Computed values

| crystal | theory | r_Mo–C (new bond in product 1) [Å] | Mayer bond order of the new Mo-C bond in the first product | Hirshfeld charge q(Mo) in the first product [e] | new Al–Cl bond length in the second product [Å] | BO_Mayer(Al–Cl) of the new bond in product 2 | Hirshfeld charge on Al in the second product [e] |
|---|---|---|---|---|---|---|---|
| gas-phase ligand-exchange reaction MoCl₅ + Al(C₂H₅)₃ → Mo(C₂H₅)Cl₄ + Al(C₂H₅)₂Cl | ωB97X-D3(BJ) | 2.11 | 1.02 | 0.64 | 2.11 | 1.14 | 0.56 |